Simulation summary

Compound	System	Functional	Remark	Reaction energy (each species adsorbed separately) [eV]
the reaction SiH3Cl* → SiH3* + Cl* on Si-terminated TaSi2(10-12) precovered with 6.5 I per nm²	1.53 nm² cell	r2SCAN+rVV10//rev-vdW-DF2	not checked against measurements; the surface itself rearranges; an adsorbed state may be short-lived; the layer rearranges into a higher form than its reference, and a lower one may exist; the search may have missed a lower arrangement of the layer	0.96